Computed values

Si-O bond-breaking step in wet etching of low-k SiCOH (modeled by the Si(CH₃)₂(OH)-OSi(OH)₃ cluster) by aqueous H₂PO₄⁻, 3 further explicit waters, etchant at 1 mol/L, associative path by LC-ωPBE-D3(BJ)/SMD//B3LYP-D4 (remark: this method missed its lab check) -> Gibbs free energy of the reactant complex relative to the separated reactants at 25 °C -11.7 kJ mol⁻¹, relative free energy ΔG of the adduct IM1 at 25 °C (separated reactants taken as zero) 81.7 kJ mol⁻¹, Gibbs free energy change from the isolated reactants to the second transition state (hydrogen transfer) at 25 °C 89.4 kJ mol⁻¹, free energy of intermediate 2 (an adduct) with respect to the isolated reactants at 25 °C 71.4 kJ mol⁻¹, ΔG(separated reactants → TS3, 25 °C) for Si–O cleavage coupled with 2 H transfers 87.5 kJ mol⁻¹, G(product complex) − G(separated reactants) at 25 °C -2.1 kJ mol⁻¹
aqueous GaF₂(H₂O)-NHGa(OH)₂(H₂O) + HF₂⁻ reaction (Ga–N cleavage, GaN cluster model), 3 further explicit waters, etchant at 1 mol/L, a path on which the metal first binds the new group by LC-ωPBE-D3(BJ)/SMD//B3LYP-D4 (remark: this method missed its lab check; includes the metal's uptake of water; the metal may hold too few waters; forms with a further bridge, which can be much lower, were left out) -> Gibbs free energy of the reactant complex relative to the separated reactants at 25 °C -4.6 kJ mol⁻¹, Gibbs energy of activation Δ‡G for TS1 measured from the isolated reactants (formation of the Ga-F bond, 25 °C) 21.3 kJ mol⁻¹, relative Gibbs energy of intermediate 1 (bond intact, new group other than H2O on the metal center, 25 °C, separated reactants = 0) -7.3 kJ mol⁻¹, relative free energy of TS2 at 25 °C (Ga-F bond formation, separated reactants taken as zero) 11.3 kJ mol⁻¹, second-intermediate free energy referenced to the free reactants (bond not yet broken, entering group other than water bonded to the metal, 25 °C) -24.8 kJ mol⁻¹, G(product complex) − G(separated reactants) at 25 °C -29.2 kJ mol⁻¹
water attack on cluster-modeled SiGe (GeH₂F-SiH₃) with Ge-Si bond rupture in aqueous solution, 3 further explicit waters, in pure water, direct path with no adduct by LC-ωPBE-D3(BJ)/SMD//B3LYP-D4 (remark: this method missed its lab check) -> Gibbs free energy of the reactant complex relative to the separated reactants at 25 °C 19.0 kJ mol⁻¹, ΔG(25 °C) for separated reactants → TS (Ge–Si cleavage with Ge–O formation and 3 H transfers) 171.5 kJ mol⁻¹, G(product complex) − G(separated reactants) at 25 °C -0.1 kJ mol⁻¹
aqueous cleavage of the Si-Si bond of SiH2-SiH2 in the ring SiH2(SiH2)5 (a cluster model of amorphous silicon) by HF, 3 further explicit waters, etchant at 1 mol/L, associative path by r2SCAN-D4/SMD//B3LYP-D4 (remark: this method missed its lab check) -> Gibbs free energy of the reactant complex relative to the separated reactants at 25 °C 27.5 kJ mol⁻¹, ΔG(INT) vs. separated reactants (adduct, 25 °C) 77.2 kJ mol⁻¹, ΔG(TS2) vs. separated reactants (Si-Si breaks, H transfer, 25 °C) 100.5 kJ mol⁻¹, G(product complex) − G(separated reactants) at 25 °C -26.4 kJ mol⁻¹
H₃O⁺-assisted Si–O bond scission by HF in the titanium silicate cluster SiF₃-OTi(OH)₃ in water, 3 further explicit waters, etchant at 1 mol/L, its parts already together, associative path by r2SCAN-D4/SMD//B3LYP-D4 (remark: this method missed its lab check; includes the metal's uptake of water; the metal may hold too few waters; forms with a further bridge, which can be much lower, were left out) -> Gibbs free energy of the reactant complex relative to the separated reactants at 25 °C 6.5 kJ mol⁻¹, ΔG(separated reactants → TS1) for Si-F formation with 2 H transfers at 25 °C 2.8 kJ mol⁻¹, relative free energy ΔG of the adduct IM1 at 25 °C (separated reactants taken as zero) -29.6 kJ mol⁻¹, relative free energy of TS2 at 25 °C (Si-O bond formation, separated reactants taken as zero) -8.4 kJ mol⁻¹, free energy of intermediate 2 (an adduct) with respect to the isolated reactants at 25 °C -26.7 kJ mol⁻¹, Gibbs energy ΔG at 25 °C of transition state 3 (silicon–oxygen bond cleavage accompanied by hydrogen transfer) referenced to infinitely separated reactants 13.6 kJ mol⁻¹
aqueous H₂O₂–HF oxidation of the Ge–H bond of Ge(GeH₃)₃–H as a molecular model of germanium, 3 further explicit waters, etchant at 1 mol/L, its parts already together, one-step oxidation by ωB97M-V/SMD//B3LYP-D4 (remark: this method missed its lab check) -> Gibbs free energy of the reactant complex relative to the separated reactants at 25 °C 22.5 kJ mol⁻¹, G(product complex) − G(separated reactants) at 25 °C -338.2 kJ mol⁻¹
wet-chemical Ge-Si bond oxidation in SiGe (Ge(SiH₃)₃-SiH₃ cluster) by aqueous H₂O₂ containing NH₃, 3 further explicit waters, etchant at 1 mol/L, its parts already together, multistep oxidation by ωB97M-V/SMD//B3LYP-D4 (remark: this method missed its lab check) -> Gibbs free energy of the reactant complex relative to the separated reactants at 25 °C 28.7 kJ mol⁻¹, Gibbs energy of activation Δ‡G for TS1 measured from the isolated reactants (formation of the Si-O bond, 25 °C) 61.0 kJ mol⁻¹, Gibbs energy at 25 °C of intermediate 1 (bond not yet cleaved) with respect to the infinitely separated reactants 51.0 kJ mol⁻¹, Gibbs free energy of TS2 (Ge–Si bond cleavage) relative to the separated reactants at 25 °C 59.7 kJ mol⁻¹, Gibbs free energy of the second intermediate (bond cleaved, nothing in its place) relative to the separated reactants at 25 °C 34.9 kJ mol⁻¹, G_rel(TS3) referenced to separated reactants, Ge-O bond making and O-O bond breaking, 25 °C 63.9 kJ mol⁻¹
the aqueous oxidation of the Si-C bond of Si(OH)2F-CH3 (a cluster model of a low-k organosilicate) by H2O2 with F⁻, 3 further explicit waters, etchant at 1 mol/L, its parts already together, multistep oxidation by DLPNO-CCSD(T)/CBS//B3LYP-D4 plus ωB97M-V/SMD solvation (remark: this method missed its lab check) -> Gibbs free energy of the reactant complex relative to the separated reactants at 25 °C 7.8 kJ mol⁻¹, ΔG(separated reactants → TS1) for Si-O formation with 2 H transfers at 25 °C 68.0 kJ mol⁻¹, ΔG(INT) vs. separated reactants (adduct, 25 °C) 58.3 kJ mol⁻¹, free energy of the second transition state with respect to the isolated reactants, C–O bond making, Si–C bond breaking, O–O bond breaking and H transfer, 25 °C 136.4 kJ mol⁻¹, G(product complex) − G(separated reactants) at 25 °C -331.4 kJ mol⁻¹
the aqueous oxidation of the Si-H bond of SiH3-H by H2O2 with HCl, 3 further explicit waters, etchant at 1 mol/L, its parts already together, one-step oxidation by r2SCAN-D4/SMD//B3LYP-D4 (remark: this method missed its lab check) -> Gibbs free energy of the reactant complex relative to the separated reactants at 25 °C 27.8 kJ mol⁻¹, ΔG‡ (separated-reactant reference), Si-O and H-O formation with Si-H and O-O rupture and H transfer, 25 °C 108.2 kJ mol⁻¹, G(product complex) − G(separated reactants) at 25 °C -410.2 kJ mol⁻¹
neutral hydrolysis of the B–O bond of the borosilicate glass model cluster B(OH)₂–OSi(OH)₃ in water, no further explicit waters, etchant at 1 mol/L, direct path with no adduct by ωB97M-V/C-PCM//B3LYP-D4 (remark: this method missed its lab check) -> Gibbs free energy of the reactant complex relative to the separated reactants at 25 °C 8.0 kJ mol⁻¹, Gibbs free energy of the TS relative to separated reactants, B-O formation with B-O cleavage and H transfer, at 25 °C 151.7 kJ mol⁻¹, G(product complex) − G(separated reactants) at 25 °C 6.6 kJ mol⁻¹
the aqueous oxidation of the Si-C bond of Si(OH)2F-CH2SiH3 (a cluster model of SiC or SiCO) by H2O2 with F⁻, 3 further explicit waters, etchant at 1 mol/L, its parts already together, multistep oxidation by r2SCAN-D4/SMD//B3LYP-D4 (remark: this method missed its lab check) -> Gibbs free energy of the reactant complex relative to the separated reactants at 25 °C -1.7 kJ mol⁻¹, relative Gibbs energy of TS1 (Si-O bond forming and H transfer, 25 °C, separated reactants taken as zero) 41.9 kJ mol⁻¹, ΔG(INT) vs. separated reactants (adduct, 25 °C) 33.5 kJ mol⁻¹, free energy of the second transition state with respect to the isolated reactants, C–O bond making, Si–C bond breaking, O–O bond breaking and H transfer, 25 °C 81.8 kJ mol⁻¹, G(product complex) − G(separated reactants) at 25 °C -302.3 kJ mol⁻¹
Si–N bond-breaking reaction between OH⁻ and a cluster mimicking silicon nitride (SiF₃-N(SiH₃)₂) under aqueous conditions, 4 further explicit waters, etchant at 1 mol/L, associative path by ωB97M-V/SMD//B3LYP-D4 (remark: this method missed its lab check) -> Gibbs free energy of the reactant complex relative to the separated reactants at 25 °C 31.4 kJ mol⁻¹, ΔG(TS2, 2 H transfers) vs. separated reactants at 25 °C 3.5 kJ mol⁻¹, free energy of intermediate 2 (an adduct) with respect to the isolated reactants at 25 °C -83.9 kJ mol⁻¹, ΔG(separated reactants → TS3, 25 °C) for Si–N cleavage coupled with 2 H transfers -1.9 kJ mol⁻¹, G(product complex) − G(separated reactants) at 25 °C -100.0 kJ mol⁻¹
reaction of the F⁻ anion with SiF₃–OSi(OH)₃ (model compound for SiO₂) that cleaves the Si–O linkage in water, 2 further explicit waters, etchant at 1 mol/L, associative path by ωB97M-V/SMD//B3LYP-D4 (remark: this method missed its lab check) -> Gibbs free energy of the reactant complex relative to the separated reactants at 25 °C -2.0 kJ mol⁻¹, relative free energy ΔG of the adduct IM1 at 25 °C (separated reactants taken as zero) -53.1 kJ mol⁻¹, relative free energy of TS2 at 25 °C (Si-O bond formation, separated reactants taken as zero) -32.6 kJ mol⁻¹, free energy of intermediate 2 (an adduct) with respect to the isolated reactants at 25 °C -44.7 kJ mol⁻¹, Gibbs energy ΔG of transition state 3 (involving 2 hydrogen transfers) at 25 °C referenced to the reactants at infinite separation -6.8 kJ mol⁻¹, Gibbs energy of the third reaction intermediate (adduct) minus the summed Gibbs energies of the individual reactants at 25 °C -23.5 kJ mol⁻¹
aqueous-phase F⁻ plus NH₄⁺ step cleaving the Ge-Ge bond of Ge(OH)₃-GeH₃ (cluster representation of germanium), 3 further explicit waters, etchant at 1 mol/L, its parts already together, associative path by PBE0-D3(BJ)/SMD//B3LYP-D4 (remark: this method missed its lab check) -> Gibbs free energy of the reactant complex relative to the separated reactants at 25 °C 19.0 kJ mol⁻¹, Gibbs energy of activation Δ‡G for TS1 measured from the isolated reactants (formation of the Ge-F bond, 25 °C) 35.2 kJ mol⁻¹, relative free energy ΔG of the adduct IM1 at 25 °C (separated reactants taken as zero) 31.7 kJ mol⁻¹, free energy of the Ge–Ge cleavage transition state TS2 at 25 °C relative to the reactants at infinite separation 127.4 kJ mol⁻¹, relative free energy of the bond-cleaved second intermediate bearing a new group on its center (25 °C, sum of isolated reactants set to zero) 119.7 kJ mol⁻¹, relative Gibbs energy of the third transition state (hydrogen transfer, 25 °C, separated reactants = 0) 125.7 kJ mol⁻¹
NH₃-promoted aqueous-phase hydrolysis of the Si-O linkage in the Si(OSiH₃)₃-OSiH₃ cluster representing SiO₂, 3 further explicit waters, etchant at 1 mol/L, associative path by ωB97M-V/SMD//B3LYP-D4 (remark: this method missed its lab check) -> Gibbs free energy of the reactant complex relative to the separated reactants at 25 °C 37.3 kJ mol⁻¹, relative Gibbs energy of TS1 (Si-O bond forming and H transfer, 25 °C, separated reactants taken as zero) 67.1 kJ mol⁻¹, ΔG(INT) vs. separated reactants (adduct, 25 °C) 31.7 kJ mol⁻¹, Gibbs free energy of TS2 (Si–O bond cleavage) relative to the separated reactants at 25 °C 69.4 kJ mol⁻¹, G(product complex) − G(separated reactants) at 25 °C 20.2 kJ mol⁻¹
the aqueous cleavage of the Ge-O bond of Ge(OH)3-OSiH3 (a cluster model of SiGe's oxide) by HF, 1 further explicit water, etchant at 1 mol/L, associative path by r2SCAN-D4/SMD//B3LYP-D4 (remark: this method missed its lab check) -> Gibbs free energy of the reactant complex relative to the separated reactants at 25 °C 17.1 kJ mol⁻¹, ΔG(separated reactants → TS1) for Ge-F formation with 2 H transfers at 25 °C 35.2 kJ mol⁻¹, ΔG(TS2, 2 H transfers) vs. separated reactants at 25 °C 26.7 kJ mol⁻¹, free energy of intermediate 2 (an adduct) with respect to the isolated reactants at 25 °C 14.3 kJ mol⁻¹, TS3 free energy vs. free reactants (Ge-O bond rupture, 25 °C) 22.5 kJ mol⁻¹, G(product complex) − G(separated reactants) at 25 °C 13.6 kJ mol⁻¹
the aqueous cleavage of the Ta-O bond of TaO(OH)2-OTaO(OH)2 (a cluster model of Ta2O5) by water, 3 further explicit waters, in pure water, hydrolysis by ωB97M-V/SMD//B3LYP-D4 (remark: this method missed its lab check; includes the metal's uptake of water; the metal may hold too few waters; forms with a further bridge, which can be much lower, were left out) -> Gibbs free energy of the reactant complex relative to the separated reactants at 25 °C -94.5 kJ mol⁻¹, relative free energy of the transition state with respect to the separated reactants, Ta-O scission and H transfer at 25 °C -38.3 kJ mol⁻¹
the aqueous cleavage of the Hf-O bond of Hf(OH)F2-OHf(OH)3 (a cluster model of HfO2) by HCl, 3 further explicit waters, etchant at 1 mol/L, its parts already together, a path on which the metal first binds the new group by PBE0-D3(BJ)/SMD//B3LYP-D4 (remark: this method missed its lab check; includes the metal's uptake of water; the metal may hold too few waters; forms with a further bridge, which can be much lower, were left out) -> Gibbs free energy of the reactant complex relative to the separated reactants at 25 °C -100.1 kJ mol⁻¹, Gibbs energy of activation Δ‡G for TS1 measured from the isolated reactants (formation of the Hf-Cl bond, 25 °C) -78.3 kJ mol⁻¹, free energy at 25 °C of the intermediate with the bond unbroken and a new non-aqua ligand on the metal centre, relative to the isolated reactants -127.1 kJ mol⁻¹, Gibbs free energy of TS2 (Hf–O bond cleavage) relative to the separated reactants at 25 °C -66.0 kJ mol⁻¹, G(product complex) − G(separated reactants) at 25 °C -88.1 kJ mol⁻¹
Si-N bond-breaking reaction in wet etching of silicon nitride (modeled as a Si(NH₂)(OH)₂-NHSiH₃ cluster) by aqueous OH⁻ with N(CH₃)₄⁺, 3 further explicit waters, etchant at 1 mol/L, its parts already together, associative path by ωB97M-V/SMD//B3LYP-D4 (remark: this method missed its lab check) -> Gibbs free energy of the reactant complex relative to the separated reactants at 25 °C -11.3 kJ mol⁻¹, relative Gibbs energy of TS1 (Si-O bond forming and H transfer, 25 °C, separated reactants taken as zero) 38.7 kJ mol⁻¹, relative free energy ΔG of the adduct IM1 at 25 °C (separated reactants taken as zero) 10.7 kJ mol⁻¹, ΔG(TS2, 2 H transfers) vs. separated reactants at 25 °C 26.1 kJ mol⁻¹, free energy of intermediate 2 (an adduct) with respect to the isolated reactants at 25 °C -14.0 kJ mol⁻¹, ΔG(separated reactants → TS3, 25 °C) for Si–N cleavage coupled with 2 H transfers 50.5 kJ mol⁻¹
aqueous cleavage of the Si-Si bond of SiH(NH2)2-SiH3 (a cluster model of silicon-rich nitride) by F⁻, 3 further explicit waters, etchant at 1 mol/L, associative path by ωB97M-V/SMD//B3LYP-D4 (remark: this method missed its lab check) -> Gibbs free energy of the reactant complex relative to the separated reactants at 25 °C 38.0 kJ mol⁻¹, Gibbs energy of activation Δ‡G for TS1 measured from the isolated reactants (formation of the Si-F bond, 25 °C) 41.7 kJ mol⁻¹, relative free energy ΔG of the adduct IM1 at 25 °C (separated reactants taken as zero) 34.3 kJ mol⁻¹, free energy of the Si–Si cleavage transition state TS2 at 25 °C relative to the reactants at infinite separation 53.5 kJ mol⁻¹, relative free energy of the bond-cleaved second intermediate bearing a new group on its center (25 °C, sum of isolated reactants set to zero) 33.9 kJ mol⁻¹, relative Gibbs energy of the third transition state (hydrogen transfer, 25 °C, separated reactants = 0) 56.8 kJ mol⁻¹
cleavage of the Si-C bond in SiF₃-CH₂NH₂ by aqueous HF, a cluster model for as-deposited and plasma-treated low-k dielectrics, 3 further explicit waters, etchant at 1 mol/L, associative path by r2SCAN-D4/SMD//B3LYP-D4 (remark: this method missed its lab check) -> Gibbs free energy of the reactant complex relative to the separated reactants at 25 °C -8.5 kJ mol⁻¹, relative Gibbs energy of TS1 (Si-O bond forming and H transfer, 25 °C, separated reactants taken as zero) 10.8 kJ mol⁻¹, relative free energy ΔG of the adduct IM1 at 25 °C (separated reactants taken as zero) -57.7 kJ mol⁻¹, relative Gibbs energy of TS2 at 25 °C (forming Si–F bond, 3 H transfers, separated reactants = 0) -20.3 kJ mol⁻¹, free energy of intermediate 2 (an adduct) with respect to the isolated reactants at 25 °C -59.0 kJ mol⁻¹, G_rel(TS3) referenced to separated reactants, Si-C bond cleavage plus H transfer, 25 °C 33.6 kJ mol⁻¹
Ge–Ge oxidation in Ge(OH)₃–GeH₃ (Ge cluster model) by ClO⁻(aq), 3 further explicit waters, etchant at 1 mol/L, one-step oxidation by r2SCAN-D4/SMD//B3LYP-D4 (remark: this method missed its lab check) -> Gibbs free energy of the reactant complex relative to the separated reactants at 25 °C 18.5 kJ mol⁻¹, Gibbs energy of the transition state relative to the separated reactants (2 Ge-O bonds form, Ge-Ge breaks and O-Cl breaks, 25 °C) 36.9 kJ/mol, G(product complex) − G(separated reactants) at 25 °C -333.6 kJ mol⁻¹
HF-mediated splitting of the Zr–O bond in the Zr(OSiH₃)₂(OH)-OSiH₃ cluster model of zirconium silicate in aqueous media, 3 further explicit waters, etchant at 1 mol/L, a path on which the metal first binds the new group by ωB97M-V/C-PCM//B3LYP-D4 (remark: this method missed its lab check; includes the metal's uptake of water; the metal may hold too few waters; forms with a further bridge, which can be much lower, were left out) -> Gibbs free energy of the reactant complex relative to the separated reactants at 25 °C -58.8 kJ mol⁻¹, Gibbs energy of activation Δ‡G for TS1 measured from the isolated reactants (formation of the Zr-F bond, 25 °C) -19.6 kJ mol⁻¹, relative Gibbs energy of intermediate 1 (bond intact, new group other than H2O on the metal center, 25 °C, separated reactants = 0) -89.9 kJ mol⁻¹, ΔG(TS2, 2 H transfers) vs. separated reactants at 25 °C -53.2 kJ mol⁻¹, second-intermediate free energy referenced to the free reactants (bond not yet broken, entering group other than water bonded to the metal, 25 °C) -67.3 kJ mol⁻¹, TS3 free energy vs. free reactants (Zr-O bond rupture, 25 °C) -19.8 kJ mol⁻¹
H₃PO₄ attack on an Al(OH)F(H₂O)-OAl(OH)₂(H₂O) cluster representing Al₂O₃ with Al–O bond rupture in aqueous medium, 3 further explicit waters, etchant at 1 mol/L, a path on which the metal first binds the new group by PBE0-D3(BJ)/SMD//B3LYP-D4 (remark: this method missed its lab check; includes the metal's uptake of water; the metal may hold too few waters; forms with a further bridge, which can be much lower, were left out) -> Gibbs free energy of the reactant complex relative to the separated reactants at 25 °C -55.0 kJ mol⁻¹, Gibbs energy of activation Δ‡G for TS1 measured from the isolated reactants (formation of the Al-O bond, 25 °C) -13.7 kJ mol⁻¹, free energy at 25 °C of the intermediate with the bond unbroken and a new non-aqua ligand on the metal centre, relative to the isolated reactants -78.8 kJ mol⁻¹, Gibbs free energy of TS2 (Al–O bond cleavage) relative to the separated reactants at 25 °C -23.9 kJ mol⁻¹, G(product complex) − G(separated reactants) at 25 °C -67.4 kJ mol⁻¹
aqueous-phase reaction of NH₂O⁻ with GeH(GeH₃)₂-GeH₃ (Ge cluster model) that breaks the Ge-Ge bond, 3 further explicit waters, etchant at 1 mol/L, direct path with no adduct by ωB97M-V/C-PCM//B3LYP-D4 (remark: this method missed its lab check) -> Gibbs free energy of the reactant complex relative to the separated reactants at 25 °C 37.7 kJ mol⁻¹, free energy at 25 °C of the bond-cleaved intermediate with a new group on the centre, relative to the isolated reactants 85.7 kJ mol⁻¹, Gibbs free energy change from the isolated reactants to the second transition state (hydrogen transfer) at 25 °C 127.6 kJ mol⁻¹, G(product complex) − G(separated reactants) at 25 °C 45.2 kJ mol⁻¹
cleavage by aqueous H₂F₃⁻ of the Si–O bond in the PSG cluster model Si(OH)₃-OPO(OH)₂, 3 further explicit waters, etchant at 1 mol/L, associative path by r2SCAN-D4/SMD//B3LYP-D4 (remark: this method missed its lab check) -> Gibbs free energy of the reactant complex relative to the separated reactants at 25 °C -43.2 kJ mol⁻¹, ΔG(separated reactants → TS1) for Si-F formation with 4 H transfers at 25 °C -6.4 kJ mol⁻¹, relative free energy ΔG of the adduct IM1 at 25 °C (separated reactants taken as zero) -38.3 kJ mol⁻¹, ΔG(TS2, 2 H transfers) vs. separated reactants at 25 °C -14.6 kJ mol⁻¹, free energy of intermediate 2 (an adduct) with respect to the isolated reactants at 25 °C -40.8 kJ mol⁻¹, Gibbs energy ΔG at 25 °C of transition state 3 (silicon–oxygen bond cleavage accompanied by hydrogen transfer) referenced to infinitely separated reactants -28.1 kJ mol⁻¹
hafnium silicate model compound SiF₃-OHf(OH)₃ undergoing Si–O cleavage by HF₂⁻ in aqueous medium, 3 further explicit waters, etchant at 1 mol/L, associative path by ωB97M-V/SMD//B3LYP-D4 (remark: this method missed its lab check; includes the metal's uptake of water; the metal may hold too few waters; forms with a further bridge, which can be much lower, were left out) -> Gibbs free energy of the reactant complex relative to the separated reactants at 25 °C -49.8 kJ mol⁻¹, Gibbs energy of activation Δ‡G for TS1 measured from the isolated reactants (formation of the Si-F bond, 25 °C) -42.5 kJ mol⁻¹, relative free energy ΔG of the adduct IM1 at 25 °C (separated reactants taken as zero) -76.1 kJ mol⁻¹, ΔG(TS2, Si–F formation + H transfer) vs. separated reactants at 25 °C -35.4 kJ mol⁻¹, free energy of intermediate 2 (an adduct) with respect to the isolated reactants at 25 °C -73.5 kJ mol⁻¹, Gibbs energy ΔG of transition state 3 (involving 2 hydrogen transfers) at 25 °C referenced to the reactants at infinite separation -45.9 kJ mol⁻¹
H₃O⁺-assisted cleavage of the Si–N bond by HF in water for the Si(OH)₃-NHBH₂ cluster model of SiBN, 3 further explicit waters, etchant at 1 mol/L, its parts already together, associative path by r2SCAN-D4/SMD//B3LYP-D4 (remark: this method missed its lab check) -> Gibbs free energy of the reactant complex relative to the separated reactants at 25 °C 19.3 kJ mol⁻¹
aqueous Si(OSiH₃)F₂-OSiH₃ + OH⁻ reaction (Si–O cleavage, SiO₂ cluster model), 4 further explicit waters, etchant at 1 mol/L, associative path by ωB97M-V/C-PCM//B3LYP-D4 (remark: this method missed its lab check) -> Gibbs free energy of the reactant complex relative to the separated reactants at 25 °C 32.9 kJ mol⁻¹, relative Gibbs energy of TS1 (Si-O bond forming and H transfer, 25 °C, separated reactants taken as zero) 35.4 kJ mol⁻¹, ΔG(INT) vs. separated reactants (adduct, 25 °C) -53.4 kJ mol⁻¹, Gibbs free energy of TS2 (Si–O bond cleavage) relative to the separated reactants at 25 °C 12.1 kJ mol⁻¹, G(product complex) − G(separated reactants) at 25 °C -41.7 kJ mol⁻¹
Si-O bond-breaking step for hydridosilsesquioxane (cluster model SiH(OH)₂-OSiH₃) reacting with the HF/H₃O⁺ pair in water, 3 further explicit waters, etchant at 1 mol/L, its parts already together, associative path by PBE0-D3(BJ)/SMD//B3LYP-D4 (remark: this method missed its lab check) -> Gibbs free energy of the reactant complex relative to the separated reactants at 25 °C 17.7 kJ mol⁻¹
Ge-H bond cleavage in Ge(GeH₃)(SiH₃)₂-H (a cluster model of SiGe) by F⁻ in aqueous solution, 3 further explicit waters, etchant at 1 mol/L, direct path with no adduct by LC-ωPBE-D3(BJ)/SMD//B3LYP-D4 (remark: this method missed its lab check) -> Gibbs free energy of the reactant complex relative to the separated reactants at 25 °C 35.3 kJ mol⁻¹, ΔG_TS relative to the free reactants at 25 °C (Ge–F formed, Ge–H broken, H transferred) 189.3 kJ mol⁻¹, G(product complex) − G(separated reactants) at 25 °C 63.6 kJ mol⁻¹
aqueous cleavage of the Si-O bond of SiF-O at a corner of the prism Si6O9, on the edge between its two triangles, whose other corners bear H (a cluster model of SiO2) by water, 3 further explicit waters, in pure water, associative path by ωB97M-V/C-PCM//B3LYP-D4 (remark: this method missed its lab check) -> Gibbs free energy of the reactant complex relative to the separated reactants at 25 °C 25.5 kJ mol⁻¹, Gibbs energy of activation Δ‡G for TS1 measured from the isolated reactants (formation of the Si-O bond, 25 °C) 42.0 kJ mol⁻¹, relative free energy ΔG of the adduct IM1 at 25 °C (separated reactants taken as zero) 37.5 kJ mol⁻¹, Gibbs free energy change from the isolated reactants to the second transition state (hydrogen transfer) at 25 °C 55.8 kJ mol⁻¹, free energy of intermediate 2 (an adduct) with respect to the isolated reactants at 25 °C 55.0 kJ mol⁻¹, Gibbs energy ΔG of transition state 3 (involving 2 hydrogen transfers) at 25 °C referenced to the reactants at infinite separation 65.9 kJ mol⁻¹